o-HfO2 in #29, tungsten-on-hafnium substitution (W_Hf), charge +1, spin 1/2, about C1 symmetry, nucleus: W with 7 O at 1.93 to 2.20 Å, part of the defect and with the most spin / PBEsol on HSE06 geometries (remark: transition-metal guests' couplings missed their lab check; the electron may be partly the host's own; the orbital term is left out, and may be large; the isotropic part lacks core polarization) / axial hyperfine parameter b for ¹⁸³W (with A∥ = a + 2b): -31.7 MHz
HfZrO4 in Pc, W on Hf's site next to a vacancy of O, polar orthorhombic phase, Hf and Zr in alternate (001) planes, charge -1, spin 1/2, on the O site with 1 Hf and 2 Zr at a mean 2.11 Å, about C1 symmetry, nucleus: W with 5 O at 2.02 to 2.28 Å and 1 Zr at 2.81 Å, part of the defect and with the most spin / HSE06 hybrid DFT (remark: transition-metal guests' couplings missed their lab check; this charge is never the stable one; the ground state is unsure; the orbital term is left out, and may be large; the isotropic part lacks core polarization; in a test radical the isotropic part was over 25% off the all-electron value) / axial hyperfine parameter b for ¹⁸³W (with A∥ = a + 2b): -21.5 MHz
antiferrodistortive SrTiO3, tungsten-on-titanium substitution (W_Ti), charge +1, spin 1/2, about C1 symmetry, nucleus: W with 6 O at 1.88 to 1.97 Å, part of the defect and with the most spin / DD-PBE0 on HSE06 geometries (remark: transition-metal guests' couplings missed their lab check; some of the distortion may be the host's own; the orbital term is left out, and may be large; the isotropic part lacks core polarization) / axial hyperfine parameter b for ¹⁸³W (with A∥ = a + 2b): -17.5 MHz